Task: estimate the PET-OMat-S (machine-learned potential) result for LiYSn2 [#139].
Answer: softest optical mode frequency at q = 0 (negative if unstable) 83.29 cm^-1

Q: What does r2SCAN+D3(BJ)-ATM give for MgZnSSe [#9] (remark: doubtful: it includes the strain energy of another functional's geometry)?
A: The ΔE_mix vs. I-42d Mg2SSe and I-42d Zn2SSe is 11.16 meV/atom.